Calculated properties

Within DFT (r2SCAN), Pd$_2$Si (P$\bar{6}$2m) (structure type Fe$_2$P, shear plane (11$\bar{2}$0), shear direction [0001], other σ$_{ij}$ = 0) is found to have a length of the most stretched Pd–Si bond at 12.2% shear strain of 3.057 Å, a length of the most stretched Pd–Si bond at 14% shear strain of 3.122 Å, a length of the most stretched Pd–Si bond at 15.1% shear strain of 3.168 Å, a length of the most stretched Pd–Si bond at 15.8% shear strain of 3.201 Å, a length of the most stretched Pd–Si bond at 16.2% shear strain of 3.233 Å and a length of the most stretched Pd–Si bond at 16.6% shear strain of 3.283 Å.